Simulation summary

Within MS1, Ag₄TeO₄S (space group P2₁3) (remark: doubtful: it includes the strain energy of another functional's geometry) is found to have an enthalpy of formation of -0.69 eV atom⁻¹.